DFT results

At the r²SCAN level, Au2Sb in Cmcm shows an average Bader charge of Au of -0.31 e and an average Bader charge of Sb of 0.62 e.
At the r2SCAN+rVV10 level, Cs2BaCd2S4 in C2/m shows an atomic volume of 31.5 Å³/atom.
At the r2SCAN with spin–orbit coupling level, SrGa2Te4 in I422 shows a valence-band spin splitting of 0.00 meV, a coefficient α of the SOC-induced valence-band spin splitting of 0.10 eV Å, a spin-splitting energy ΔE (CB) of 0.00 meV and a conduction-band spin-splitting coefficient α of 0.07 eV Å.
At the r2SCAN+rVV10 shifted to the HSE06 gap level, CaCd2Cl6 in R3 shows a refractive index in the long-wavelength limit of 1.79, a high-frequency relative permittivity of 3.20, a refractive index n (λ = 589 nm) of 1.82, a birefringence Δn at long wavelengths of 0.002, an optical birefringence at 589 nm of 0.002 and an Abbe coefficient of 37.
At the r²SCAN level, Sc14ZrIn in Amm2 shows a calculated E_gap of 0.00 eV.
At the r²SCAN level, LaVSi in P4/nmm shows a real dielectric function ε1(633 nm) of 1.8 and an imaginary permittivity ε″ at 633 nm of 20.
According to r2SCAN+U+rVV10, MnInF3 in P-1 has a number of 3d electrons per manganese atom in filled states of 5.1, a band center ε_3d − E_VBM of occupied Mn states of -3.36 eV, a number of 5s electrons per indium atom in filled states of 1.6, a band center ε_5s − E_VBM of occupied In states of -2.73 eV, a number of 5p electrons per indium atom in filled states of 0.7 and a band center ε_5p − E_VBM of occupied In states of -4.17 eV.
At the r²SCAN level, Y4Ag in I4/m shows an atomic volume of 29.7 Å³/atom.